Calculations on the mean line of the regular Zr atoms 3 to 5.5 Å from the metal in the orthorhombic Hf0.5Zr0.5O2 in a stack of metal–insulator–metal stack of o-Hf0.5Zr0.5O2 and two W(001) contacts, enriched in oxygen by 6.0 atoms per nm² with PBEsol on r2SCAN geometries (remark: one small model of the interface; the stack has a lower, rebuilt form) yield a standard deviation of the site-resolved initial-state Zr 3d XPS shifts of 0.20 eV.
Calculations on the mean line of the regular Zr atoms inside the amorphous ZrO2 in a stack of amorphous ZrO2 on an amorphous SiO2 substrate with PBEsol on HSE06 geometries (remark: one small model of the interface) yield a standard deviation of the site-resolved initial-state Zr 3d XPS shifts of 0.24 eV.